- MoGeO4 (space group I41md), (110) surface, 4.5 Å film: DFT-PBEsol ionization energy 6.62 eV
- NaICl₂(10-10) (space group P6₃/mmc, hexagonal), t_film = 3.8 Å: DFT-PBEsol ionization energy 5.90 eV
- Sc₂Zn₂O₅(10-10) (space group P-3m1, trigonal), t_film = 8.3 Å: DFT-HSE06 ionization energy 6.72 eV
- In₃Al₂As₄Sb(010) (space group Imm2, orthorhombic), t_film = 6.4 Å: DFT-HSE06 ionization energy 5.04 eV
- ordered Cd₀.₇₅Zn₀.₂₅S(11-20) (space group R3m, rhombohedral), t_film = 10.1 Å: DFT-PBEsol ionization energy 5.97 eV
- Ag₂HgBr₄ (silver tetrabromomercurate) (space group I-42m, tetragonal), (101) facet, t_film = 10.7 Å: DFT-r2SCAN ionization energy 6.83 eV
- CaLaAgTe3 (space group P21/m), (110) surface, 7.7 Å film: HSE12s ionization energy 4.83 eV
- MgCuP (space group P4/nmm), (001) surface, 12.2 Å film: DFT-r2SCAN ionization energy 2.99 eV
- MgCd₂ZnSe₄(11-20) (space group P3m1, trigonal), t_film = 6.3 Å: r2SCAN+D3(BJ) ionization energy 6.16 eV
- SrAl₂TiO₆(010) (space group C2/c, monoclinic), t_film = 11.0 Å: DFT-PBEsol ionization energy 6.53 eV
- RuSeTe(010) (space group P2₁/c, monoclinic), t_film = 12.3 Å: DFT-r2SCAN ionization energy 4.89 eV
- AgCd2GaSe4 (space group Cm), (010) surface, 10.4 Å film: TM ionization energy 5.44 eV
- Sr5S4Se (space group C2/m), (100) surface, 12.3 Å film: DFT (LDA) ionization energy 3.27 eV
- MgS₂(001) (space group Pa-3, cubic), t_film = 15.2 Å: LAK ionization energy 5.95 eV
- GaSb (gallium antimonide) (space group P4₂/mnm, tetragonal), (001) facet, t_film = 4.3 Å: vdW-DF-cx ionization energy 5.09 eV; vs measured: GaSb (F-43m): ionisation energy 4.76 eV
- SrCaCu₂P₂(11-20) (space group P-3m1, trigonal), t_film = 6.0 Å: DFT-r2SCAN ionization energy 3.93 eV